Computed values

formula & space group & case & functional & remark & result \\
\hline
vanadium disilicide & P6222, no. 180 & off-center substitutional C at the V site & r2SCAN meta-GGA & not checked against measurements; only metastable, as the same atoms are lower as a pair & formation energy relative to the most stable C site in the extreme Si-rich limit, where a native defect has zero formation energy 0.94 eV \\
non-crystalline In–Ga–Zn oxide with [In]:[Ga]:[Zn] = 3:1:1 & - & In atom (bonded to 6 O at 2.08 to 2.39 Å), defect-free, quenched sample 8 & r²SCAN with semicore states & such values missed their lab check, which had only other elements; a learned potential made the glass & C_Q(¹¹⁵In) -234 MHz \\
the reaction SiF2I* → SiF2* + I* on Si/Ti-terminated Ti5Si3(0001) & - & - & optB88-vdW//rev-vdW-DF2 & not checked against measurements; the program warned about an electronic state & reaction energy for separately adsorbed reactants and products -1.35 eV \\
bare (0001)-oriented slab of hexagonal La2O3 & - & C atom (in C3H9Si; bonded to 3 H and Si; one of 3 alike) of reacted SiMe3Cl (split into C3H9Si (on O) and Cl (on La)), coverage 0.83 per nm² & r²SCAN on r²SCAN+rVV10 geometries & other products may be lower; a little less sure, as it converged slowly & q_Bader(C) with the core hole (hole charge included) -1.43 e; Bader electrons gained by the adsorbate upon core-hole creation (overestimates the charge transfer) 0.12 \\